Computed values

Compound & Space group & Case & Method & Remark & Result & observed \\
\hline
RhPdZnGa(110) & F$\bar{4}$3m & 17.0 Å thin film & HSE06 & - & density of states within about 0.2 eV of the Fermi energy 0.305 states/eV per atom & - \\
NiTeO4 & Imma & (110) surface, 8.5 Å film & HSE06 & not the ground state & average nearest-neighbor distance ⟨d$_{NN}$⟩ 1.871 Å; separation of the film's two opposite outermost atomic planes 6.663 Å; smallest interatomic separation 1.798 Å & - \\
FrPbSb & C2/m & Sb-site Te (Te$_\text{Sb}$), 1-in-12 replacement & r2SCAN & - & density of states within about 0.4 eV of the Fermi energy 0.167 states/eV per atom & - \\
corundum-type Ga$_2$O$_3$ & - & - & DD-RSH-CAM & - & theoretical widest DOS gap near the Fermi level E$_F$ 6.138 eV; theoretical highest occupied to lowest unoccupied eigenvalue gap 6.138 eV & band gap = 5.1 eV (α, corundum) \\
Pb$_3$CdS$_4$(100) & Imm2 & 4.1 Å thin film & SG4 & - & VBM depth below vacuum 4.92 eV & - \\
CsKMg2Sb2 & P4mm & neutral Cu interstitial, 24-atom cell, from the pure elements & MS-B86bl & doubtful: it includes the strain energy of another functional's geometry & formation energy E$_f$ 2.12 eV & - \\
YAlGeO$_5$ & Pbam & Al-site Pb (Pb$_\text{Al}$), 1-in-4 replacement & HSE06 & - & theoretical widest DOS gap near the Fermi level E$_F$ 3.185 eV; theoretical highest occupied to lowest unoccupied eigenvalue gap 0.000 eV & - \\
Sc$_3$Zn$_4$Al$_2$(001) & C2/m & 21.8 Å thin film & HSE03 & - & density of states within about 0.2 eV of the Fermi energy 0.475 states/eV per atom & - \\
SrPdAuSn$_2$(100) & P4/nmm & 9.3 Å thin film & LDA & doubtful: it includes the strain energy of another functional's geometry & surface formation energy 1.03 J/m^2 & - \\
CsCl-type RhIn & - & In-site Mg (Mg$_\text{In}$), 1-in-16 replacement & HSE06 & - & density of states within about 0.4 eV of the Fermi energy 0.323 states/eV per atom & - \\
CuAl2-type Ta$_2$Ni(100) & - & 12.3 Å thin film & WC & - & density of states within about 0.2 eV of the Fermi energy 1.081 states/eV per atom & - \\
Fe$_4$NiAl$_5$(110) & P4/mmm & 6.1 Å thin film & HSE06 & doubtful & workfunction 4.61 eV & - \\
WPt$_2$Ni$_2$ & C2/m & - & HSE06 & - & density of states within about 0.2 eV of the Fermi energy 0.482 states/eV per atom & - \\
Nb6WC2N5 & P1 & neutral N vacancy (site 3 of 5), 28-atom cell, from the pure elements & r2SCAN+D3(BJ) & doubtful: it includes the strain energy of another functional's geometry & formation energy E$_f$ 4.35 eV & - \\
Pd12Ag3Cu & P4/mmm & neutral Pd vacancy (site 3 of 5), 32-atom cell & BEEF-vdW & - & density of states within about 0.4 eV of the Fermi energy 0.997 states/eV per atom & - \\
MgMn$_2$Zn$_3$Se$_6$ & P$\bar{6}$2m & - & LDA & doubtful: it includes the strain energy of another functional's geometry & formation energy -0.36 eV per atom & - \\
HfPd$_2$Si$_2$(100) & I4/mmm & 5.8 Å thin film & WC & - & density of states within about 0.2 eV of the Fermi energy 0.633 states/eV per atom & - \\
Sc$_5$Se$_4$S & Immm & - & HSE12s & - & density of states within about 0.4 eV of the Fermi energy 0.498 states/eV per atom & - \\
MgHgZn2Se4 & I-42m & - & r2SCAN & - & theoretical bandgap 1.45 eV & - \\
Ca$_2$Rh(101) & I4/mcm & 11.5 Å thin film & HSE06 & doubtful: it includes the strain energy of another functional's geometry & surface formation energy 0.70 J/m^2 & - \\
BaY$_2$NiO$_5$(100) & Immm & 3.7 Å thin film & HSE06 & not the ground state & max. atomic spin moment m$_s$ 1.686 μ_B & - \\
YAu$_2$Ga$_2$ & I4/mmm & - & rSCAN & - & density of states within about 0.4 eV of the Fermi energy 0.429 states/eV per atom & - \\
In4BiTe2 & I41/amd & S substituting for Te, 1 in 8 & HSE06 & doubtful: it includes the strain energy of another functional's geometry & substitutional energy -0.03 eV & - \\
Pd$_4$GaAl$_3$ & R3 & neutral Al on the Ga site (Al$_\text{Ga}$), supercell size: 32 atoms & vdW-DF3-opt2 & - & density of states within about 0.4 eV of the Fermi energy 0.276 states/eV per atom & - \\